DFT results

| Formula | Space group | Method | Density of states at the Fermi level [per eV per atom] |
|---|---|---|---|
| La3Mg3Ir2In | P-62m | r2SCAN | 0.67 |
| AgAuO2 | I4122 | r2SCAN | 0.14 |
| Au2Sc3Y | Pmc2_1 | r2SCAN | 0.64 |
| InPd6Ba2Sb | R-3m | r2SCAN | 0.22 |